First-principles data

The (101) surface of CuScOSe (P4/nmm) (ending in Se over CuO) was studied in DFT-r2SCAN, where its filled surface-state position with respect to the VB maximum equals 0.90 eV and its mean tensile surface stress (τ11 + τ22)/2 equals 1.5 N/m.
Within r2SCAN+rVV10 with HSE06 band edges, a Ni atom occupying an Al lattice site (NiAl) in AlK3P2 (P-1) (site 2i at 0.35 0.22 0.57) (remark: further charges may be stable) is found to have a ZPL (e⁻ capture at q = 0) of 0.91 eV, a relaxation energy E_rel (electron capture, initial charge 0) of 0.40 eV, a mean energy of the phonons coupled to electron capture by a center of charge 0 of 32 meV, a Huang–Rhys factor (lower bound) for electron capture in the 0 charge state of 12.7, a classical ΔEb for nonradiative electron capture at charge 0 of 0.16 eV and a vertical emission energy for radiative electron capture by the 0 state of 0.51 eV.
Within DFT-HSE06, a F–vacancy defect pair (FO–VHf) in HfO2 (Pca21) (remark: F_O–v_Hf can rearrange into a lower defect; v_Hf(-4) may not be converged; v_Hf can rearrange into a lower defect) is found to have an Eb (energy cost of separating the pair) for EF at midgap of 1.72 eV.
Within DFT-HSE06, the (10-10) facet of Ir2SrP2 (P3221) (terminated by P over Sr, from the bulk band edges) is found to have an electron affinity (EA) of 2.78 eV.
The (001) facet of NbK3S4 (Pnma) (terminated by S over 2 K, from the bulk band edges) was studied in r2SCAN+rVV10, where its electron affinity (EA) equals 2.10 eV.
The (001) facet of PbFe2As2O10H2 (C2/m) (terminated by half a layer of PbO2 over As, from the bulk band edges) was studied in r2SCAN+U, where its electron affinity (EA) equals 4.69 eV.
The (010) facet of NbPSe (Immm) (terminated by P over Nb2Se2) was studied in DFT-r2SCAN, where its specific surface energy equals 0.52 J m⁻².
Cd2CuCl6 (C2/m) was studied in r2SCAN+rVV10, where its exfoliation energy normalised by in-plane area equals 12.4 meV Å⁻², its energy cost per atom of exfoliating a layer equals 50 meV/atom, its E_exf (lower-energy stacking) equals 12.8 meV Å⁻² and its monolayer ionization energy equals 7.07 eV.
Within r2SCAN with HSE06 band edges, a Sb atom occupying a Ge lattice site (SbGe) in melilite-type MgBa2Ge2O7 is found to have a trap level Et − Ev (+1/0) of 3.35 eV, a donor ionization energy (+1/0) of 2.17 eV, an acceptor ionization energy (0/-1) of 3.92 eV and a trap depth Ec − Et (0/-1) of 1.60 eV.
Within DFT-r2SCAN, a Si–Sn defect pair (SiGa–SnGa) in zincblende GaAs is found to have an E(d = 5.67 Å) − E(nearest pair) for q = +2 (lowest found) of -0.07 eV.
Within DFT-r2SCAN, a random alloy of Fe0.5Co0.5Sn2 (I4/mcm) is found to have a cell volume per atom of 18.8 A^3/atom.
A N–O defect pair (NS–OS) in 2H-WS2 was studied in DFT-HSE06, where its Eb (energy cost of separating the pair) for (N_S-O_S)^-1 formed from N_S^-1 + O_S^0 equals 0.12 eV.
A Mg–Ti defect pair (MgAl–TiAl) in alpha-Al2O3 was studied in DFT-r2SCAN, where its Eb (energy cost of separating the pair) for (Mg_Al-Ti_Al)^0 formed from Mg_Al^-1 + Ti_Al^+1 equals 0.58 eV, its Eb (energy cost of separating the pair) for (Mg_Al-Ti_Al)^-1 formed from Mg_Al^-1 + Ti_Al^0 equals 0.10 eV and its Eb (energy cost of separating the pair) for (Mg_Al-Ti_Al)^-2 formed from Mg_Al^-1 + Ti_Al^-1 equals -0.47 eV.
A C atom occupying an O lattice site (CO) in Na3SbO3 (I-43m) was studied in r2SCAN with HSE06 band edges, where its 300 K emission peak width (FWHM) for capture of a VBM hole by the 0 charge state equals 0.44 eV.
Within DFT-r2SCAN, a magnesium–oxygen divacancy (VMg–VO) in periclase (MgO) is found to have an E(d = 3.64 Å) − E(nearest pair) for q = 0 (lowest found) of 1.25 eV and an E(d = 4.7 Å) − E(nearest pair) for q = 0 (lowest found) of 1.00 eV.
A Ta atom occupying a Si lattice site (TaSi) in zincblende SiC was studied in DD-RSH-CAM (remark: further charges may be stable), where its donor ionization energy (+1/0) equals 0.04 eV.
Within DFT-r2SCAN, the (110) facet of Ir4Sc5Si10 (P4/mbm) (terminated by half a layer of Sc over 2 Si) is found to have a workfunction of 3.81 eV.
A Ca–vacancy defect pair (CaGa–VN) in hexagonal GaN was studied in DFT-r2SCAN, where its E(d = 3.23 Å) − E(nearest pair) for q = +2 (lowest found) equals 0.89 eV, its E(d = 3.73 Å) − E(nearest pair) for q = +2 (lowest found) equals 1.22 eV, its E(d = 3.74 Å) − E(nearest pair) for q = +2 (lowest found) equals 1.29 eV and its E(d = 4.54 Å) − E(nearest pair) for q = +2 (lowest found) equals 1.28 eV.
Within DFT-r2SCAN, Cu2SiS3 (Cmc21) is found to have a distance between the nearest silicon and sulfur atoms of 2.10 angstrom and a distance between the nearest copper and sulfur atoms of 2.27 angstrom.
The (010) facet of Ga2CaS4 (Fddd) (terminated by S over Ga, from the bulk band edges) was studied in DFT-r2SCAN, where its VBM depth below vacuum equals 6.84 eV.
Within DFT-HSE06, interstitial H (H_i) in scheelite-type LaAsO4 is found to have a trap level Et − Ev (+1/-1) of 4.36 eV and a trap depth Ec − Et (+1/-1) of 1.92 eV.
Within r2SCAN+rVV10 with HSE06 band edges, an Al atom occupying a Zn lattice site (AlZn) in SnZnSb2 (I-42d) (in the growth that favours it most) is found to have a defect formation energy E^f for a mid-gap Fermi level of 0.35 eV.
The (100) facet of Sb3O4Cl (P2/c) (terminated by half a layer of Cl over Sb) was studied in DFT-r2SCAN, where its specific surface energy equals 0.23 J m⁻².
A Se-on-Te antisite (SeTe) in Ge2TeSe (R3m) was studied in r2SCAN+rVV10 with HSE06 band edges, where its trap level Et − Ev (0/-2) equals 0.27 eV and its trap depth Ec − Et (0/-2) equals 0.18 eV.